Simulation summary

Within optB86b-vdW, AgBGeO$_4$ (100) in I-4 (12.1 Å thin film) is found to have an ionisation energy of 5.49 eV.
Within TASK, the (001) surface of CsBeF3 in P212121 (19.4 Å film) is found to have an ionisation energy of 7.53 eV.
Within DFT-PBEsol, Ga$_4$AlAs$_4$Sb (11-20) in R3m (8.1 Å thin film) is found to have an ionisation energy of 4.93 eV.
Within r2SCAN+rVV10, a two-dimensional structure of beta-InSe (thickness of 2 layers) is found to have an ionisation energy of 5.95 eV.
Within DFT-HSE06, CdAs$_2$ (001) in P4$_1$2$_1$2 (15.4 Å thin film) is found to have an ionisation energy of 4.93 eV.
Within HSE06+D3(BJ), a two-dimensional structure of ZrSeTe in C2/m (1 monolayer) is found to have an ionisation energy of 5.28 eV.
A two-dimensional structure of Sn$_2$S$_3$Se in Cm (thickness of 2 layers) was studied in HSE06@PBE (remark: doubtful), where its ionisation energy equals 6.98 eV.
Within HLE16, InAl$_4$P$_4$As (11-20) in R3m (4.0 Å thin film) is found to have an ionisation energy of 7.12 eV.
Within DFT-HSE06, In$_2$AsBi (110) in I-42d (6.9 Å thin film) is found to have an ionisation energy of 4.74 eV.
Within DFT-HSE06, Ga$_3$AlP$_2$Sb$_2$ (11-20) in P3m1 (10.2 Å thin film) is found to have an ionisation energy of 5.18 eV.
Within PBEsol+D3(BJ), GaAl$_2$As$_3$ (100) in Pmn2$_1$ (12.1 Å thin film) is found to have an ionisation energy of 5.22 eV.
Ca$_2$AlGeAs (010) in P2$_1$/m (16.9 Å thin film) was studied in HSEsol, where its ionisation energy equals 3.94 eV.
Within HSE03, monoclinic ScOF (010) in P2$_1$/c (7.7 Å thin film) is found to have an ionisation energy of 4.57 eV.
Within DFT-r2SCAN, In$_2$Ga$_3$Sb$_5$ (100) in I-4m2 (6.7 Å thin film) is found to have an ionisation energy of 4.71 eV.
InAl$_4$As$_3$Sb$_2$ (010) in Cm (8.4 Å thin film) was studied in DFT-PBEsol, where its ionisation energy equals 5.14 eV.
A two-dimensional structure of FePb$_2$C$_6$N$_6$ in P-3 (1 monolayer) was studied in DFT-HSE06, where its ionisation energy equals 5.49 eV.
The (100) surface of RbSnCl3 in P21/m (16.5 Å film) was studied in HSEsol, where its ionisation energy equals 6.45 eV.
Within DFT-r2SCAN, Ag$_2$CdSiSeTe$_3$ (010) in Cm (17.5 Å thin film) is found to have an ionisation energy of 5.41 eV.
Within DFT-r2SCAN, the (100) surface of Mg2AgGaS4 in I-42m (5.7 Å film) is found to have an ionisation energy of 6.37 eV.
Within HISS+SOC, RbMgAgTe$_2$ (100) in I-4m2 (6.7 Å thin film) is found to have an ionisation energy of 4.22 eV.
SrSn$_2$Te$_3$ (110) in Pmc2$_1$ (4.0 Å thin film) was studied in DFT-PBEsol, where its ionisation energy equals 4.96 eV.
Within SG4, LaPdP (11-20) in P6$_3$/mmc (8.5 Å thin film) is found to have an ionisation energy of 3.16 eV.
AgCd$_2$GaSe$_4$ (100) in I-42m (15.0 Å thin film) was studied in DFT-r2SCAN, where its ionisation energy equals 6.12 eV.
RbClF (100) in I4/mmm (7.9 Å thin film) was studied in vdW-DF-cx, where its ionisation energy equals 4.75 eV.
Within r2SCAN+rVV10, Pb$_6$S$_2$SeTe$_3$ (010) in C2/m (19.7 Å thin film) is found to have an ionisation energy of 4.66 eV.
Within DFT-r2SCAN, the (001) surface of RbBeF3 in P212121 (6.3 Å film) is found to have an ionisation energy of 7.72 eV.
Ag$_2$InGaSe$_2$Te$_2$ (100) in C2 (15.6 Å thin film) was studied in HSEsol, where its ionisation energy equals 5.84 eV.
Ca$_5$MgS$_6$ (010) in C2/m (11.8 Å thin film) was studied in DFT-PBEsol, where its ionisation energy equals 4.40 eV.
Within DFT-PBEsol, RhAsS (001) in P2$_1$3 (8.6 Å thin film) is found to have an ionisation energy of 5.02 eV.
Experimentally, CaF2 (Fm-3m) has an ionisation energy of 11.96 eV (printed as work function, counted from valence band top). CaF$_2$ (311) in Fm-3m (9.8 Å thin film) was studied in r2SCAN+rVV10, where its ionisation energy equals 7.77 eV.
LaO$_2$ (100) in Immm (11.1 Å thin film) was studied in BLYP, where its ionisation energy equals 3.12 eV.
Within DFT-r2SCAN, the (100) surface of InGaWO6 in P-421m (4.7 Å film) is found to have an ionisation energy of 7.76 eV.